Simulation summary

According to r2SCAN+U, Cu2Cd(BO3)2 in I-42m has an E_form of -1.73 eV atom⁻¹.
According to r2SCAN+U, Li2CuFeRh4O9 in Cm has an E_form of -1.24 eV atom⁻¹.